Computed values

Calculations on SmNa3Br6 (R3, No. 146) with r²SCAN+rVV10 yield a shear modulus of 8 GPa and a Young's modulus of 21 GPa.
With r²SCAN+rVV10, we obtain for cadmium phosphorus triselenide (Cd2P2Se6) (C2/m, No. 12) a shear modulus of 15 GPa and a Young's modulus of 38 GPa.
With r²SCAN+rVV10, we obtain for Y3P2Se (P-3m1) a shear modulus of 61 GPa and a Young's modulus of 150 GPa.
With r²SCAN+rVV10, we obtain for PdBaSb2 (Cmcm, No. 63) a shear modulus of 28 GPa and a Young's modulus of 72 GPa.
Calculations on Zr6CO2 (P-31m, No. 162) with r²SCAN yield a shear modulus of 68 GPa and a Young's modulus of 180 GPa.
Calculations on Pt2LaB (P6_222, No. 180) with r²SCAN yield a shear modulus of 35 GPa and a Young's modulus of 98 GPa.
With r²SCAN, we obtain for Ga6Pd (Cmcm, No. 63) a shear modulus of 12 GPa and a Young's modulus of 33 GPa.
With r²SCAN, we obtain for Tc2NbTa (Fm-3m, No. 225) a shear modulus of 132 GPa and a Young's modulus of 338 GPa.